DFT results

* ScGaAl6N8 (space group Pm): PET-OMAD-S (machine-learned potential) formation energy per atom -1.4 eV per atom
* MoReSSe3 (space group P3m1), under 4 GPa: PBE+D3(BJ) ΔV/V_0 -6.232 %
* GeZr2SiO8 (space group Cmm2): PBE effective mass of electrons 0.83 m_0
* lead zirconate (space group Amm2), (001) plane strained biaxially by +0.8%: r2SCAN effective mass of electrons 0.35 m_0
* HfPtS4 (space group P2/m), -4.5% strain along [001], no Poisson relaxation: HSE06@PBE theoretical direct gap E_g,dir 1.590 eV
* Ga2AsSb (space group P3m1), in the unit cell of Al2AsSb: PBEsol bulk modulus 54 GPa
* Ga2TeSe (space group P-6m2), under 1 GPa: PET-MAD-S 1.6+D3(BJ) (machine-learned potential) volume 26 Å3/atom
* InGa3As3Sb (space group Amm2): PBEsol (remark: without LO-TO splitting) top zone-centre optical mode 254 cm-1
* TaW2MoSe8 (space group P3m1), -3.6% biaxial strain in the (0001) plane, other dimensions held: PBE+D3(BJ) (remark: doubtful) near-Fermi-level density of states (DOS, window half-width ≈ 0.4 eV) 0.246 states/eV per atom
* platinum diselenide, two-dimensional crystal, isotropic in-plane strain of +1.5%: PET-OMat-S (machine-learned potential) (remark: without LO-TO splitting) top zone-centre optical mode 220 cm-1
* Ca4PBiO (space group I4mm): PBE hole eff. mass (directional harmonic avg.) 0.292 m_0, Hill-averaged shear modulus G_H 34.13 GPa, E_VRH 82.89 GPa, stiffness matrix element C11 99.91 GPa, stiffness matrix element C12 29.14 GPa
* Ag3In3BiSb (space group Pm): r2SCAN theoretical energy gap 0.0 eV
* Au2PbHfO4 (space group P-3m1): PBEsol theoretical energy gap 0.0 eV
* Cs2HfZrBr6 (space group P-3m1): PBEsol density ρ 5.368 g/cc, mean distance to the closest neighbouring atom 2.918 angstrom, unit-cell parameter a 7.940 angstrom, c lattice constant 5.751 angstrom, mean Zr-site bond distance (CN = 8) 2.796 angstrom
* PtPdSi2 (space group Pmn21), -4.5% uniaxial strain along [100], other dimensions held: r2SCAN (remark: doubtful) strain energy E_s 22.57 meV/atom
* InSbPAs (space group Pmm2): MACE-MPA-0 (machine-learned potential) (remark: without LO-TO splitting) top zone-centre optical mode 158 cm-1